DFT results

OH-terminated α-cristobalite SiO2(101) bearing 4.9 single Si–OH groups per square nanometer, C atom (in C7H11HfN; bonded to 3 H and N; one of 2 alike) of the adsorbed product of the step O-Hf(C5H5)(NMe2)2* + H → O-Hf(C5H5)(NMe2)* + HNMe2 (earlier: HfCp(NMe2)3 binds at O-H and loses NMe2 as HNMe2), surface coverage 0.61 nm⁻²
functional: r2SCAN+rVV10
remark: the product may have lower forms
shortest C-H bond distance: 1.09 Å
maximum bond distance r_max(C–H): 1.10 Å
C–N bond length: 1.47 Å
Δz above the uppermost heavy atom of the adsorbate-free surface: 2.8 Å

clean Ru(0001), C atom (in C9H9O3Ru; bonded to 2 H, C and Ru) of the adsorbed product of the step Ru(dmbd)(CO)3 → C9H9O3Ru* + H* (Ru(dmbd)(CO)3 dissociates at a C-H bond of one of the diene's methyls; dmbd = 2,3-dimethylbutadiene), surface coverage 0.99 nm⁻²
functional: r2SCAN+rVV10
remark: the product may have lower forms
shortest C-H bond distance: 1.08 Å
maximum bond distance r_max(C–H): 1.12 Å
r(C-C): 1.47 Å
C–Ru bond length: 2.17 Å
Δz above the uppermost heavy atom of the adsorbate-free surface: 2.5 Å